DFT results

C4F12P2 in P-1, at 1.5 GPa | r2SCAN+D3(BJ) | calculated E_g^dir 4.271 eV
NaGaPbO4 in I-4 | MS0 | calculated E_g^dir 1.689 eV
LiYS2 in I41/amd | WC | calculated E_g^dir 1.878 eV
CuPt-ordered GaAlAs2 in R3m, at 1.5 GPa | DD-RSH-CAM | calculated E_g^dir 1.896 eV
anatase TiO2 in I41/amd, +1.5% uniaxial strain along [110] | DD-RSH-CAM | calculated E_g^dir 4.800 eV [expt.: unstrained TiO2 (anatase, I41/amd): smallest direct gap 3.5 eV]
Zn3Al2S5Se in R3, -0.5% biaxial strain in the (0001) plane | r2SCAN+D3(BJ) | calculated E_g^dir 2.989 eV
beta-KrF2, at 1 gigapascals | DD-PBE0 | calculated E_g^dir 7.272 eV
LaNaOS in P4/nmm | DD-RSH-CAM+SOC | calculated E_g^dir 4.877 eV